{"compound": "Zr-W compound Zr4W", "space_group": "I4/m", "method": "HSEsol", "average DOS within approximately ±0.2 eV of the Fermi level [states/eV per atom]": 0.914}